Calculated properties

r²SCAN run on Mg3IrO5 in Pmn2_1, orthorhombic finished: maximum local magnetic moment = 0.25 Bohr magnetons, J_s = 0.00 T, abs((N_↑ − N_↓)/(N_↑ + N_↓)) at E_F = 0.00 %, FM stabilisation energy against the most favourable competing order = -5 meV per magnetic atom